Simulation summary

Within r2SCAN+rVV10, a surface Mo atom (bonded to 2 H and 10 Mo; 0.1 Å above the adsorbate-free surface's top heavy atom) beside intact adsorbed H2 on clean Mo(110) surface (coverage 0.89 per nm²) (remark: at best metastable, as a reacted form is lower) is found to have a r(Mo-H) of 1.88 Å, a shortest Mo-Mo bond distance of 2.72 Å and a longest Mo–Mo bond length of 3.15 Å.